Crystal & System & Theory & Remark & Result \\
\hline
corundum (aluminum oxide) & La atom occupying an Al lattice site paired with a Ge atom occupying an Al lattice site (La$_{Al}$–Ge$_{Al}$), in its lowest form at each charge & DFT-r2SCAN & not checked against measurements & min eig(P$_{ij}$), elastic dipole tensor, q = +1, E$_F$ − E$_{VBM}$ = 0 (positive for expansion) 25.7 eV; P$_2$ (principal elastic dipole components ordered P$_1$ ≤ P$_2$ ≤ P$_3$, positive = expansive), q = +1, E$_F$ = E$_{VBM}$ 34.3 eV; largest principal value of the elastic dipole tensor in charge state +1 with the Fermi level at the VBM (positive for lattice expansion) 34.3 eV \\
4H-silicon carbide & Ge atom occupying a Si lattice site paired with a B atom occupying a C lattice site (Ge$_{Si}$–B$_{C}$), in its lowest form at each charge & DD-r2SCAN & not checked against measurements & minimum principal component of the elastic dipole tensor for q = 0 (positive = expansive) 4.1 eV; middle principal value of the elastic dipole tensor P$_{ij}$ at q = 0 (positive = expands the crystal) 14.2 eV; largest principal value of the elastic dipole tensor in charge state 0 (positive for lattice expansion) 14.6 eV \\